Calculated properties

monoclinic Ac2CdAs4 in P2_1 / r²SCAN / density: 7.35 g/cm³ / cohesive energy: 3.85 eV/atom / states at Fermi level: 0.065 per eV per atom